crystal	symmetry	theory	remark	formation energy [eV/atom]
CrFe3	P63/mmc	r2SCAN	doubtful: it relaxed to a cell whose proportions differ from the given one's by over 8%	0.21
TiNi2Si6	P-3m1	LAK	doubtful: it includes the strain energy of another functional's geometry	-0.18